Compound; Symmetry; Case; Functional; Remark; Result
Mg5ZnIn2; C2/m; neutral In vacancy, 32-atom cell, from the pure elements; SCAN+rVV10; doubtful: it includes the strain energy of another functional's geometry; E_form 1.02 eV
(100) orthorhombic BaCaZnBi2 surface; Cmc21; 9.5 Å thick film; vdW-DF3-opt1; -; computed direct band gap 0.429 eV
orthorhombic CuNi5In2; Amm2; -; r2SCAN; -; formation energy from the elements -0.07 eV/atom
(11-20) trigonal Zr2N2S surface; P-3m1; 7.2 Å thick film; PBEsol; -; valence band maximum below the vacuum level 4.29 eV
monoclinic In5As3Sb2; C2/m; neutral antisite As on the In sublattice (site 1 of 3), cell size N_atoms = 30; r2SCAN+D4; -; N(E) within ~0.4 eV of EF 0.462 states/eV per atom
monoclinic AgInSn3; C2/m; -; PBEsol; -; formation energy from the elements 0.03 eV/atom
hexagonal Mg3RhAl3Si2; P-62m; -; LDA; doubtful: it includes the strain energy of another functional's geometry; formation energy from the elements -0.36 eV/atom
In2CdGa5Se6S2; Cm; middle pair; SevenNet-l3i5 (machine-learned potential); doubtful: it includes the strain energy of another functional's geometry; binding energy Eb of the defect pair (negative for attraction) 0.220 eV